DFT results

SiO₂ film on (112̄0)-oriented 4H-SiC, Si atom (bonded to 2 O at 1.62 to 1.68 Å, 1 C at 1.94 Å and 1 Si at 2.43 Å; 1.3 Å from the defect's centre; 0.6 Å into the amorphous SiO2 from the interface) at an O vacancy (charge 0; 0.6 Å into the amorphous SiO2 from the interface) in a stack; PBEsol ΔSCF on HSE06 geometries (remark: atoms' shifts narrowly missed their lab check; one small model of the interface; the frozen core made Si's shifts 12% too large in test molecules); core-level Si 2p binding-energy shift (relative to the same atom without the defect): -0.60 eV; initial-state part of the Si 2p shift (relative to the same atom without the defect): -0.10 eV; final-state (screening) part of the Si 2p shift (relative to the same atom without the defect): -0.50 eV